Computed values

DFT-PBE run on gallium monophosphide, biaxially strained by +1.6% in the (001) plane finished: energy relative to the unstrained cell = 4.063 meV/atom, mean in-plane stress, positive in tension = 2.023 GPa
SevenNet-l3i5+D3(BJ) (machine-learned potential) run on In2GeSiO7 (Cm), +0.75% uniaxial strain along [100] finished: energy relative to the unstrained cell = 0.248 meV/atom, uniaxial stress, positive in tension = 0.850 GPa
DFT-PBE run on LiScCoH₅ (P4/nmm, No. 129), biaxially strained by -3% in the (001) plane finished: energy relative to the unstrained cell = 7.597 meV/atom, mean in-plane stress, positive in tension = -4.778 GPa
PBE+rVV10L run on 2H-zinc monoselenide, biaxially strained by +1% in the (0001) plane (remark: doubtful: it includes the strain energy of another functional's geometry) finished: energy relative to the unstrained cell = -3.217 meV/atom
revPBE+D3(BJ) run on tetragonal silicon(IV) sulfide, biaxially strained by +1.6% in the (001) plane (remark: doubtful: it relaxed to a cell whose proportions differ from the given one's by over 8%) finished: energy relative to the unstrained cell = 0.781 meV/atom, mean in-plane stress, positive in tension = 0.386 GPa
GFN1-xTB (tight binding) run on ordered Sn₀.₃₇₅Ge₀.₀₆₂₅Si₀.₅₆₂₅ (R3m, No. 160), -1% uniaxial strain parallel to [112̄0] finished: energy relative to the unstrained cell = 0.163 meV/atom, uniaxial stress, positive in tension = -0.364 GPa
MACE-MPA-0 (machine-learned potential) run on Hf₂TiMoSi₂ (P2₁/m, No. 11), biaxially strained by +1.2% in the (010) plane finished: energy relative to the unstrained cell = 3.910 meV/atom, mean in-plane stress, positive in tension = 3.104 GPa
PET-OMat-S (machine-learned potential) run on CoPt₂NiAl₄ (I4mm, No. 107), (001) in-plane biaxial strain of +2%, no out-of-plane cell relaxation finished: energy relative to the unstrained cell = 9.866 meV/atom, mean in-plane stress, positive in tension = 5.654 GPa
GFN1-xTB (tight binding) run on Ga3AlAs4 (Pmm2), +2% biaxial strain in the (100) plane, other dimensions held finished: energy relative to the unstrained cell = 6.847 meV/atom, mean in-plane stress, positive in tension = 2.333 GPa
DFT (LDA) run on cubic perovskite caesium calcium fluoride, (001) in-plane biaxial strain of +2%, no out-of-plane cell relaxation finished: energy relative to the unstrained cell = 6.510 meV/atom, mean in-plane stress, positive in tension = 2.835 GPa
spline MEAM (force field) run on titanium (P6/mmm, No. 191), -0.5% uniaxial strain parallel to [112̄0] finished: energy relative to the unstrained cell = 0.156 meV/atom, uniaxial stress, positive in tension = -0.577 GPa
PET-OMAD-S (machine-learned potential) run on ordered GaAs₀.₆Sb₀.₄ (Cm, No. 8), biaxially strained by -2.25% in the (001) plane finished: energy relative to the unstrained cell = 8.213 meV/atom, mean in-plane stress, positive in tension = -2.424 GPa